{"formula": "Tl3PS3", "sg": "R3m", "xc": "PBE0", "theoretical lowest direct bandgap [eV]": 2.387}
{"formula": "beta-Ge3N4", "sg": "P63/m", "xc": "HSE06 hybrid DFT", "theoretical lowest direct bandgap [eV]": 3.837}